DFT results

Within DFT-PBEsol, the point defect Ni_{Mn} in lithium manganese bromide (Li2MnBr5) (space group Cm, no. 8) (substituted fraction x = 1/4) is found to have a net spin moment of the cell of 3 μB and a largest spin moment on one atom of 3.589 μB. Within DFT-r2SCAN, the Au-Ag compound Au2Ag3 (space group C2/m, no. 12) is found to have a density of states within about 0.2 eV of the Fermi level of 0.249 states/eV per atom. A sheet of Hf3TiS5Se3 (space group Cm) (1 layer) was studied in DFT (LDA), where its ionization energy equals 6.07 eV. Within DFT-r2SCAN, the (100) face of InAl2NP2 (space group Imm2, no. 44) (9.4 Å thick film) is found to have a surface energy of 1.01 J/m2.